First-principles data

compound & space group & theory & mean electron mass [m_e] \\
\hline
CsRbSe₃ & Cmc2₁ & r2SCAN+rVV10 & 0.55 \\
Ba₅H(BO₃)₃ & C222₁ & r²SCAN & 2.00 \\
rubidium triborate (RbB₃O₅) & C2/c & r²SCAN & 0.58 \\
double perovskite Y₂CoMnO₆ & - & r2SCAN+U & 2.40 \\
Zn₂HfF₈ & C2/m & r²SCAN & 0.60 \\
K₄Y₃US₈ & R-3m & r2SCAN+rVV10 & 0.61 \\
Pb4IF7 & Cmcm & r²SCAN & 0.64 \\
RbUTaO6 & Imma & r²SCAN & 27.00 \\
Na₃FeO₃ & Cc & r2SCAN+U & 0.58 \\
RbRhF6 & R-3 & r²SCAN & 38.00 \\
C₁₄H₁₆CuN₈O₁₀ & P-1 & r2SCAN+rVV10 & 4.80 \\
Hf₂TiPd₄Sb₄ & I-42m & r²SCAN & 1.00 \\
Rb2YBiSe4 & P2/m & r2SCAN+rVV10 & 0.37 \\
C3H6BiI2NS2 & C2/c & r2SCAN+rVV10 & 2.20 \\
KBBF (KBe₂(BO₃)F₂) & R-3c & r²SCAN & 0.59 \\
KPm₂AgS₄ & Cmcm & r2SCAN+rVV10 & 0.75 \\